First-principles data

According to r²SCAN, from the optical spectrum, B2 YCu has an intraband plasma frequency of 5.35 eV.